Simulation summary

crystal	space group	theory	formation energy [eV/atom]
cubic Ca2Au6In	Fm-3m	PET-MAD-S 1.6 (machine-learned potential)	-0.52